Calculated properties

In-Zn-O in the amorphous phase (In:Zn at. ratio 1:5), O atom (bonded to 4 Zn; 3.22 Å from the defect) at interstitial H (charge +1; as a hydroxyl; nearest metals In at 2.5 Å, Zn at 2.5 Å, Zn at 2.6 Å, Zn at 2.8 Å and Zn at 2.8 Å); HSE06 on r2SCAN geometries (remark: such values missed their lab check; a learned potential made the glass; includes a lasting rearrangement of the glass); C_Q(¹⁷O) -1.01 MHz
F-43m ZnSe host with sodium incorporated at 1.56% of the zinc lattice positions (3.4×10²⁰ cm⁻³), periodic array of neutral dopants, at the undoped r2SCAN lattice, no spin-orbit coupling; TASK on r2SCAN geometries (remark: not checked against measurements); distance of E_F below the VB edge (undoped host, equal number of holes, jellium countercharge) 0.092 eV
HfO₂(001) (monoclinic, fluorinated, bridging F: 7.6 nm⁻²), F atom (bonded to C, and to Hf of the surface) of intact adsorbed hexafluoroacetylacetone (enol), coverage 0.95 per nm²; r2SCAN ΔSCF on r2SCAN+rVV10 geometries (remark: its lab check passed, but had no case like this; one of several forms of this termination; the surface is metastable, as it has a lower form; at best metastable, as a reacted form is lower); E_B(F 1s) (adsorbate-free surface E_vac = 0, calibrated to one experimental line) 694.07 eV
isolated ZnO(101̄0) slab of 6 cation planes built from the P6_3mc wurtzite phase, 2×1 cell, bare, doped with 1 Be for Zn per 34 Å² cell, dopants in the middle layers; r2SCAN+rVV10 (remark: not checked against measurements; the k-mesh can miss a band edge); higher of the two faces' vacuum levels minus the valence band edge energy 5.98 eV; ionization potential (IP) at the face with the lower vacuum level 5.89 eV; electron affinity of the surface with the higher vacuum level 4.80 eV; electron affinity relative to the lower of the film's two vacuum levels 4.71 eV; theoretical VBM–CBM gap (counting any surface states) 1.18 eV
amorphous InGaZnO4, Ga atom (bonded to 4 O; 2.92 Å from the defect) at an O vacancy holding one H (charge -1; as H on metal; the missing O was bonded to 1 In, 2 Ga and 1 Zn; nearest metals Zn at 1.9 Å, Ga at 1.9 Å, In at 2.5 Å, Ga at 2.9 Å and Ga at 3.1 Å); HSE06 on r2SCAN geometries (remark: such values missed their lab check; a learned potential made the glass; it may ionize in a larger cell; metals trap two of the electrons, and in HSE06 such forms are almost never as stable as charge +1; includes a lasting rearrangement of the glass); ⁷¹Ga NMR quadrupolar coupling parameter C_Q 17.4 MHz
TiSi2 (space group Fddd), Y migration by the vacancy mechanism, on Ti's site, paired with a vacancy of Ti, axes a < b < c; RPBE on r2SCAN geometries (remark: not checked against measurements; an upper bound; activation energies built on it missed their lab check); E_m along [101̄] 3.52 eV; upper bound on the 3D migration barrier 3.59 eV; energy of the highest solute–vacancy exchange transition state above the lowest-energy solute–vacancy pair 3.20 eV
molybdenum (space group Im3̄m, no. 229), freestanding 4.91 nm (110) film, 22 atomic layers; PBEsol + non-self-consistent spin-orbit coupling on rescaled r2SCAN geometries; N(E_F) 0.640 states/(eV atom)
one Mn atom on free-standing pristine monolayer 1H-WSe2, at 6% biaxial tension, where it lands; r2SCAN+rVV10 (remark: the spin state depends on the k-mesh); Hirshfeld moment on Mn 5.39 μ_B; total magnetisation 7 μ_B
baddeleyite (zirconia), Cd replacing Zr, net spin 1 μB at charge +1 and 0 μB at charge 0; DD-r2SCAN + one-dimensional multiphonon theory with HSE06 coupling (remark: the same atoms are lower as another defect; the carrier changes its orbital on the way; the host also self-traps holes; from an extrapolated curve; near or past the s-wave limit, so it only shows fast capture; such values missed their lab check badly, and real capture can be far faster); σ_p (direct multiphonon, 300 K, q = 0) 5.1e-14 cm²
α-niobium dioxide, Cu at an interstitial site; DFT-HSE06 (remark: this charge state isn't settled); nearest-neighbour distance d_NN of Cu (neighbour: O), charge +3 1.96 Å; nearest-neighbour distance d_NN of Cu (neighbour: O), charge +2 1.94 Å; nearest-neighbour distance d_NN of Cu (neighbour: O), charge -1 1.96 Å
clean β-Si₃N₄(0001) surface, gain peak (mostly the antisymmetric deformation of CH3 bonded to N; the higher in wavenumber of 2 such) in the infrared difference spectrum (after less before, reacting groups only, field normal to the surface, 20 cm-1 line width) of the step SiMe3(NMe2) → SiMe3* + NMe2*, 1.5 nm² cell; r2SCAN+rVV10 (remark: such values missed their lab check in r2SCAN+rVV10; the product may have lower forms); harmonic wavenumber 1511 1/cm
C on Si's site with added H near the interface of nitrided SiO2 on the polar faces of 4H-SiC, 3.2 Å into the 4H-SiC from interface 1, the Si face, (0001), of 4H-SiC against nitrided SiO2; DFT-r2SCAN (remark: one site in one model; not checked against measurements); ΔE_b (positive if bound) with respect to H_i 4.9 Å deep in the 4H-SiC, E_F = E_CBM(4H-SiC) 2.31 eV
Al7BN8 (space group Cm), interstitial As, an ordered alloy, with the pure elements as reservoirs; DFT-HSE06 (remark: a lower state may be missing; not checked against measurements); formation energy with the Fermi level at midgap 5.06 eV; formation energy (charge +1, Fermi level at VBM) 2.54 eV
gaseous SeCl3, name: selenium trichloride; G0W0@ωB97X-D3(BJ)//ωB97X-D3(BJ) (remark: not checked against measurements); electron binding energy of occupied level 7, numbered downward from the highest with degenerate levels taken together 12.5 eV; electron binding energy of occupied level 8, numbered downward from the highest with degenerate levels taken together 13.1 eV; electron binding energy of occupied level 9, numbered downward from the highest with degenerate levels taken together 13.9 eV; electron binding energy of occupied level 10, numbered downward from the highest with degenerate levels taken together 14.5 eV; electron binding energy of occupied level 11, numbered downward from the highest with degenerate levels taken together 15.4 eV; electron binding energy of occupied level 12, numbered downward from the highest with degenerate levels taken together 15.6 eV
HfZrO4 (space group Pc), F on O's site next to La on Zr's site, polar orthorhombic phase, Hf and Zr in alternate (001) planes, charge -1, spin 1/2, on the O site with 1 Hf and 2 Zr at a mean 2.11 Å, about C1 symmetry, nucleus: Zr with 6 O at 2.11 to 2.42 Å and 1 F at 2.17 Å, with the most spin; PBEsol on HSE06 geometries (remark: this charge is never the stable one); Voronoi atomic spin population ρ 0.360 electrons
oxygen vacancy (V_O) in the vicinity of the SiO₂/GaN(11̄00) interface, 0.7 Å into the amorphous SiO2 from interface 1, at a site bonded to 1 Ga + 1 Si, Fermi level at the VBM of GaN, against O2 molecules; DFT-r2SCAN (remark: one site in one model; not checked against measurements); formation energy for a defect charge of +2 3.71 eV; formation energy for a defect charge of +1 3.46 eV; formation energy for a defect charge of 0 4.12 eV
gaseous AlHEt, name: ethylhydridoaluminium; binary-encounter-Bethe (BEB) theory on G0W0 levels//ωB97X-D3(BJ) (remark: not checked against measurements); σ_ion (total, electron impact, 50 eV) 10.2 Å²; σ_ion (total, electron impact, 70 eV) 10.3 Å²; σ_ion (total, electron impact, 100 eV) 9.66 Å²; σ_ion (total, electron impact, 200 eV) 7.24 Å²; σ_ion (total, electron impact, 500 eV) 4.06 Å²; σ_ion (total, electron impact, 1000 eV) 2.42 Å²
elementary step RhCl₂* → RhCl* + Cl* on RhAl(110) (Al/Rh termination, I precoverage 4.9 nm⁻²), 1.01 nm² cell; harmonic transition-state theory on optB88-vdW//rev-vdW-DF2 (remark: the same calculation in rev-vdW-DF2 missed its lab check on clean surfaces' barriers; the saddle has no imaginary mode on a rigid slab); base-10 logarithm of the forward reaction rate constant in s⁻¹ at 200 °C 10.2; base-10 logarithm of the forward reaction rate constant in s⁻¹ at 300 °C 10.6; base-10 logarithm of the forward reaction rate constant in s⁻¹ at 400 °C 11.0; base-10 logarithm of the per-site reverse rate constant in s⁻¹ at 300 °C and unit coverages 6.0
aqueous Si-Ge oxidation by CH3CO3H (SiGe cluster model: SiF₃-Ge(GeH₃)₃), 3 further explicit waters, etchant at 1 mol/L, an alternative to the lowest path found, multistep oxidation; r2SCAN-D4/SMD//B3LYP-D4 (remark: this method missed its lab check; ωB97M-V's barriers for Ge and SiGe are far above those from measured etch rates); effective activation Gibbs energy at 25 °C (maximum rise above the lowest preceding minimum, reactants included) 30.9 kJ mol⁻¹
zinc-blende gallium phosphide, Hf replacing Ga, net spin 0 μB at charge +1 and 1 μB at charge 0; DFT-HSE06 (remark: such values missed their lab check); emission bandwidth at 0 K for electron capture by a center of charge +1 0.12 eV; emission FWHM at 0 K for hole capture in charge state 0 0.12 eV
Si₃Ge (space group P-4m2) in which S replaces 2.08% of the Si atoms (7.5×10²⁰ cm⁻³), ordered alloy, periodic array of neutral dopants, site beside 2 Si and 2 Ge, at the undoped r2SCAN lattice, site symmetry mm2, no spin-orbit coupling; LAK on r2SCAN geometries (remark: not checked against measurements; another form is close in energy, and other methods may prefer it; its carriers are neither clearly free nor bound); theoretical ΔE_g on doping (host-like band edges) 0.016 eV
amorphous oxide with a metal composition of In:Ga:Zn = 5:1:6, O atom (bonded to 2 In and 2 Zn; 2.57 Å from the defect) at interstitial H (charge +1; as a hydroxyl; nearest metals In at 2.4 Å, Zn at 2.5 Å, In at 2.6 Å, In at 2.7 Å and In at 3.0 Å); DFT-r2SCAN (remark: such values missed their lab check; a learned potential made the glass); C_Q(¹⁷O) -3.04 MHz; EFG asymmetry parameter η 0.84
In-Ga-O in the amorphous phase (In:Ga at. ratio 1:2), O atom (bonded to 1 In and 2 Ga; 3.76 Å from the defect) at an O vacancy holding one H (charge -1; as H on metal; the missing O was bonded to 2 In and 2 Ga; nearest metals In at 1.8 Å, Ga at 2.0 Å, In at 2.1 Å, Ga at 2.5 Å and Ga at 3.7 Å); LAK on r2SCAN geometries (remark: such values missed their lab check; a learned potential made the glass; metals trap two of the electrons, and in HSE06 such forms are almost never as stable as charge +1); C_Q(¹⁷O) 4.93 MHz
beta-gallium oxide (space group C2/m, no. 12), Mg–Zn complex (Mg_{Ga}–Zn_{Ga}), charge -1, spin 1/2, on the Ga site with 4 O at a mean 1.84 Å and the Ga site with 6 O at a mean 2.00 Å, about C1 symmetry, nucleus: Ga with 4 O at 1.83 to 1.87 Å, 3.36 Å from the atom with the most spin; PBEsol on HSE06 geometries (remark: the isotropic part lacks core polarization); gallium-69 contact hyperfine constant -18.4 MHz; ⁶⁹Ga anisotropic hyperfine parameter b (A∥ = a + 2b) 0.66 MHz